Calculated properties

Formula & Space group & System & Method & Volume per atom [Å3/atom] \\
\hline
Sc2SSe2 & Immm & at 3 GPa & LDA & 20.5 \\
ScAsS & P4/nmm, no. 129 & - & r²SCAN & 18.2 \\
Ta$_2$RhSi$_2$ & P4/mbm, no. 127 & - & GGA-PBEsol & 14.6 \\
B4 MgSe & - & -0.75% strain applied along the [11$\bar{2}$0] axis & SevenNet-0+D3(BJ) (machine-learned potential) & 25.9 \\